{"compound": "K2NiF4-type Rb2NiF4", "method": "DFT-HSE06", "remark": "doubtful", "calculated width of the largest electronic gap close to EF [eV]": 6.260}
{"compound": "Mn6Fe6CoNi2", "space_group": "Cm, monoclinic", "method": "DFT-PBEsol", "remark": "doubtful", "ΔHf [eV per atom]": 0.02}